DFT results

A recoiling B atom in BN (hexagonal BN structure, bonded to 3 N, 192-atom cell at 0 K, at r2SCAN+rVV10's lattice, kicked about 3° off [10-10], 59° from pointing at a bonded neighbour, on a line that passes 0.1 Å from the N atom 2.9 Å ahead, one trajectory after a recoil of 67.5 eV) was studied in r²SCAN molecular dynamics, where its kinetic energy of the struck atom (at 23.33 fs) equals 2.02 eV, its kinetic energy of the struck atom (at 35.21 fs) equals 3.41 eV, its kinetic energy of the struck atom (at 50.65 fs) equals 3.41 eV, its kinetic energy of the struck atom (at 77.15 fs) equals 1.25 eV, its kinetic energy of the struck atom (at 115.13 fs) equals 0.72 eV and its kinetic energy of the struck atom (at 171.07 fs) equals 0.65 eV.
The Si knock-on in silicon carbide (SiC) (P6₃mc) (4H polytype, PKA on one of the inequivalent sites with 4 C nearest neighbors, 192-atom supercell at 0 K, recoil along [1 -0.61 -0.39 0.7], 33° from the direction to a bonded neighbor, impact parameter 0.7 Å with the Si atom 3.0 Å ahead, single trajectory at a PKA energy of 81 eV) was studied in r²SCAN molecular dynamics, where its kinetic energy of the struck atom (at 36.33 fs) equals 0.31 eV, its kinetic energy of the struck atom (at 55.3 fs) equals 0.20 eV, its kinetic energy of the struck atom (at 81.65 fs) equals 0.09 eV, its kinetic energy of the struck atom (at 123.23 fs) equals 0.67 eV, its kinetic energy of the struck atom (at 183.44 fs) equals 7.34 eV and its kinetic energy of the struck atom (at 276.44 fs) equals 0.51 eV.